Calculated properties

TaNbW2Se8 (Pmm2), -2.4% biaxial strain in the (010) plane by PBE+D3(BJ) => atomic volume 19.7 Å³ per atom
YNbO4 (P2/c) by r²SCAN (remark: doubtful: it includes the strain energy of another functional's geometry) => E_f -3.52 eV/atom
Sr2PdAu3Ge4 (Ibam), Ibam order with 25% unlike pairs by PET-OMat-S (machine-learned potential) => E − E(C222 ordering) -5.630 meV atom⁻¹
LaNi2B2C (I4/mmm) by GGA-PBE => E_f -0.44 eV/atom
trigonal Zr2MoN3 (P-3m1, trigonal) by GGA-PBE => N(E) within ~0.2 eV of E_F 0.498 states/eV per atom
ZrGeO4 (P2/c), on the lattice of ZrTiO4 by GGA-PBE => average nearest-neighbor distance ⟨d_NN⟩ 1.952 Å, mean distance between the germanium site and the 6 closest atoms 1.974 Å
Hf2Ti2Si3Ge (Pm) by GGA-PBEsol => N(E) within ~0.2 eV of E_F 0.319 states/eV per atom
GeSi5 (P3m1), +2% uniaxial strain along [0001] by PET-OMAD-S (machine-learned potential) => atomic volume 20.7 Å³ per atom
orthorhombic MnNiAlO4 (Imma, orthorhombic) by PBE+U => net magnetic moment μ 0.86 μB per atom
orthorhombic MgZn2Se3 (Imm2, orthorhombic) by r²SCAN => cell parameter a 4.064 Å, lattice constant b 12.21 Å, unit-cell parameter c 5.769 Å, ρ_calc 4.547 g cm⁻³, average nearest-neighbor distance ⟨d_NN⟩ 2.471 Å, min. Se–1NN distance 2.455 Å
Ga5AlP6 (Cm), -2% uniaxial strain along [010] by GGA-PBEsol => calculated energy band gap 1.42 eV
tetragonal Al2GaAs3 (I-4m2, tetragonal) by PBE+D3 => E_f -0.44 eV/atom